## cubic LaFeO3 (Pm-3m, no. 221), pressurized to 4 GPa
WC results
remark: doubtful
magnetization M: 0.54 μ_B/atom
experimental value: LaFeO3 (orthorhombic perovskite, Pnma) at ambient pressure: saturation moment per atom = 0.0088 μB (single crystal, in a saturating field, weak ferromagnetic moment of canted antiferromagnet, bulk)

## Li2TaSbO6 (R-3)
LDA results
CBM effective mass: 0.64 m₀

## Pb2HfTiO6 (Pmm2, no. 25)
PBE results
remark: without LO-TO splitting
maximum zone-center phonon frequency (no LO-TO splitting): 702 1/cm

## W5Mo2 (Fmmm, no. 69), +0.75% (100) biaxial strain
PBE results
density of states within about 0.2 eV of the Fermi energy: 0.500 states/eV per atom
strain energy Es: 3.249 meV per atom
average in-plane stress (tensile positive): 4.269 GPa